Compound & Space group & Functional & Result \\
\hline
KIn(BF4)2 & P-3, #147 & r²SCAN & ΔH_f -2.96 eV atom⁻¹ \\
Ba2LaAu6 & P6/mmm & r²SCAN & Ba 5d partial density of states at the Fermi level per eV per Ba atom 0.63; La 5d partial density of states at the Fermi level per eV per La atom 1.46; La 4f partial density of states at the Fermi level per eV per La atom 0.21; Au 5d partial density of states at the Fermi level per eV per Au atom 0.055 \\